DFT results

## SnTiO4 (space group I41md, no. 109), Al replacing Ti
r2SCAN with HSE06 band edges results
remark: further charges may be stable
emission width at 300 K (electron capture at charge 0): 0.67 eV